GGA-PBEsol gives a neutral Ti-on-Zr antisite (8-fold site) in HfZr2TiO8 in I-4 (24-atom cell) an average outward displacement of the defect's nearest neighbors of -0.065 Å and a maximum displacement of a host atom from its unrelaxed position of 0.093 Å.
PBE+D3(BJ) predicts that a neutral tellurium vacancy (V_Te) in rhombohedral Bi2 Se1 Te2 in #166 (cell size N_atoms = 35) has an average outward displacement of the defect's nearest neighbors of -0.182 Å and a maximum displacement of a host atom from its unrelaxed position of 0.219 Å.